Calculated properties

formula; space group; case; functional; result
scandium cobalt silicide ScCoSi; Pnma, No. 62; (010) face, 4.0 Å thick; DFT-r2SCAN; work function 3.42 eV
hafnium zirconium titanium nitride Hf3ZrTi2N6; P-1, No. 2; -; DFT-r2SCAN; "lattice constant a 3.152 Å; lattice constant b 5.446 Å; lattice constant c 8.325 Å"
barium zirconium germanide BaZrGe2; Pmn2_1, No. 31; -; MACE-MPA-0 (machine-learned potential); lowest optical phonon at the zone centre (negative if imaginary) 65.32 cm⁻¹
ordered Hg0.5Zn0.5S(11-20) slab; P3m1, No. 156; 3.9 Å thick; PET-OMat-S (machine-learned potential); surface energy 0.15 J/m²